Calculated properties

Crystal & Symmetry & Case & measured & Theory & Formation enthalpy [eV atom⁻¹] \\
\hline
TiW2B4 (titanium tungsten boride) & Immm & non-spin-polarized & - & DFT-PBE & -0.67 \\
intermetallic LiCeTl4 & P-3m1 & - & - & DFT-PBE & -0.09 \\
YHBr & R-3m & - & - & r2SCAN+rVV10 & -1.46 \\
intermetallic V2Ni3Be & P63/mmc & - & - & DFT-r2SCAN & -0.23 \\
LiCu3Fe4O12 (lithium copper iron oxide) & Im-3 & - & - & DFT-r2SCAN & -1.24 \\
AgSbTeO6 & P312 & - & - & DFT-r2SCAN & -1.08 \\
intermetallic TaRe & Fd-3m & - & - & DFT-r2SCAN & -0.23 \\
TiB2 (titanium boride) & I41/amd & - & TiB2 (P6/mmm): formation enthalpy -292.9 kJ/mol (298 K) & DFT-r2SCAN & -1.09 \\